Simulation summary

r²SCAN gives an O atom (bonded to 1 In and 2 Ga; 3.05 Å from the defect) at interstitial H (charge +1; as a hydroxyl; nearest metals Ga at 2.3 Å, Ga at 2.5 Å, In at 2.5 Å, Ga at 2.6 Å and Ga at 3.0 Å) in a-In-Ga-O (cation ratio In:Ga = 1:5) (remark: such values missed their lab check; a learned potential made the glass) a ¹⁷O quadrupole coupling C_Q (eQV_zz/h) of 4.05 MHz and an electric field gradient asymmetry parameter of 0.46.
HSE06 on r²SCAN geometries predicts that an O atom (bonded to 3 Ga; to 3 Ga and 1 Zn without the defect; 2.78 Å from the defect) at an O vacancy holding one H (charge -1; as H on metal; the missing O was bonded to 1 Ga and 3 Zn; nearest metals Zn at 1.7 Å, Zn at 1.9 Å, Ga at 2.2 Å, Zn at 2.6 Å and Ga at 3.2 Å) in a-Ga-Zn-O (cation ratio Ga:Zn = 1:1) (remark: such values missed their lab check; a learned potential made the glass; metals trap two of the electrons) has a ¹⁷O quadrupole coupling C_Q (eQV_zz/h) of 4.33 MHz.
r²SCAN gives an O atom (bonded to 1 In, 1 Ga and 1 Zn; 3.88 Å from the defect) at an O vacancy (charge +2; the missing O was bonded to 1 In, 2 Ga and 1 Zn; nearest metals In at 1.9 Å, Ga at 2.2 Å, Zn at 2.2 Å, Ga at 2.3 Å and Zn at 2.9 Å) in amorphous In-Ga-Zn oxide (In:Ga:Zn = 2:1:1) (remark: such values missed their lab check; a learned potential made the glass) a ¹⁷O quadrupole coupling C_Q (eQV_zz/h) of 4.54 MHz and an electric field gradient asymmetry parameter of 0.52.
r²SCAN gives an O atom (bonded to 1 Ga and 2 Zn; to 2 Ga and 2 Zn without the defect; 3.55 Å from the defect) at interstitial H (charge -1; as a hydroxyl; nearest metals Zn at 2.3 Å, Ga at 2.4 Å, Zn at 2.9 Å, Ga at 2.9 Å and Ga at 3.1 Å) in a-Ga-Zn-O (cation ratio Ga:Zn = 2:1) (remark: such values missed their lab check; a learned potential made the glass; metals trap two of the electrons; includes a lasting rearrangement of the glass) a ¹⁷O quadrupole coupling C_Q (eQV_zz/h) of -4.14 MHz and an electric field gradient asymmetry parameter of 0.70.
HSE06 on r²SCAN geometries predicts that an O atom (bonded to 3 Ga; 3.62 Å from the defect) at interstitial H (charge -1; as a hydroxyl; nearest metals Ga at 2.3 Å, Ga at 2.5 Å, Ga at 2.7 Å, Ga at 2.8 Å and Ga at 3.0 Å) in amorphous Ga2O3 (remark: such values missed their lab check; a learned potential made the glass; metals trap two of the electrons; includes a lasting rearrangement of the glass) has a ¹⁷O quadrupole coupling C_Q (eQV_zz/h) of 5.96 MHz.
LAK on r²SCAN geometries predicts that an O atom (bonded to 3 In and 1 Zn; 3.94 Å from the defect) at interstitial H (charge +1; as a hydroxyl; nearest metals In at 2.5 Å, In at 2.5 Å, In at 2.7 Å, Zn at 3.0 Å and In at 3.3 Å) in amorphous In-Ga-Zn-O (In:Ga:Zn = 2:1:2) (remark: such values missed their lab check; a learned potential made the glass) has a ¹⁷O quadrupole coupling C_Q (eQV_zz/h) of 1.09 MHz.
HSE06 on r²SCAN geometries predicts that an O atom (bonded to 1 In and 2 Ga; 3.84 Å from the defect) at an O vacancy (charge +2; the missing O was bonded to 2 Ga and 1 Zn; nearest metals Ga at 1.9 Å, Zn at 2.1 Å, Ga at 2.6 Å, Ga at 3.4 Å and Ga at 3.4 Å) in amorphous In-Ga-Zn oxide (In:Ga:Zn = 1:4:1) (remark: such values missed their lab check; a learned potential made the glass; includes a lasting rearrangement of the glass; the sign means little, as η is near 1) has a ¹⁷O quadrupole coupling C_Q (eQV_zz/h) of -2.56 MHz.
LAK on r²SCAN geometries gives an O atom (bonded to 2 In and 1 Zn at 1.93 to 2.14 Å) in a-In-Zn-O (cation ratio In:Zn = 5:1) (undefected host, quenched structure no. 4) (remark: such values missed their lab check; a learned potential made the glass) a ¹⁷O quadrupole coupling C_Q (eQV_zz/h) of 1.65 MHz.
HSE06 on r²SCAN geometries predicts that an O atom (bonded to 3 In; 3.01 Å from the defect) at an O vacancy with one H 2.3 Å away (charge -1; as H on metal; the missing O was bonded to 2 In and 2 Zn; the metals nearest to the vacant site are Zn at 1.6 Å, In at 1.8 Å, Zn at 1.9 Å, In at 2.3 Å and Ga at 3.4 Å) in amorphous InGaZnO4 cooled from the melt at 270 K/ps (remark: such values missed their lab check; a learned potential made the glass; it may ionize in a larger cell; metals trap two of the electrons, and in HSE06 such forms are almost never as stable as charge +1) has a ¹⁷O quadrupole coupling C_Q (eQV_zz/h) of 6.61 MHz.
LAK on r²SCAN geometries gives an O atom (bonded to 1 In and 2 Ga; 3.57 Å from the defect) at an O vacancy holding two H (charge 0; as two H on metals; the missing O was bonded to 2 In and 1 Ga; nearest metals Ga at 1.7 Å, In at 2.2 Å, In at 2.2 Å, In at 3.6 Å and Ga at 3.7 Å) in amorphous In-Ga oxide (In:Ga = 1:1) (remark: such values missed their lab check; a learned potential made the glass) a ¹⁷O quadrupole coupling C_Q (eQV_zz/h) of 4.63 MHz.
LAK on r²SCAN geometries predicts that an O atom (bonded to 1 In and 3 Zn; to 2 In and 2 Zn without the defect; 2.52 Å from the defect) at an O vacancy (charge +2; the missing O was bonded to 2 In and 2 Zn; nearest metals Zn at 2.0 Å, In at 2.2 Å, Zn at 2.3 Å, In at 2.4 Å and In at 3.6 Å) in a-In-Zn-O (cation ratio In:Zn = 2:1) (remark: such values missed their lab check; a learned potential made the glass; includes a lasting rearrangement of the glass; the sign means little, as η is near 1) has a ¹⁷O quadrupole coupling C_Q (eQV_zz/h) of -3.31 MHz.
r²SCAN gives an O atom (bonded to 1 In and 3 Ga; 3.44 Å from the defect) at an O vacancy (charge 0; the missing O was bonded to 1 In and 2 Ga; nearest metals Ga at 1.6 Å, In at 1.7 Å, Ga at 1.9 Å, Ga at 3.0 Å and Ga at 3.4 Å) in amorphous In-Ga oxide (In:Ga = 1:2) (remark: such values missed their lab check; a learned potential made the glass) a ¹⁷O quadrupole coupling C_Q (eQV_zz/h) of 2.07 MHz and an electric field gradient asymmetry parameter of 0.24.